Q: What does RPBE give for a lone In adatom on W-terminated WC(0001) with nothing else adsorbed (remark: the same calculation in r2SCAN+rVV10 missed its lab check on metal adatoms)?
A: The E_ads (vs. isolated atom, negative = bound) is -2.294 eV.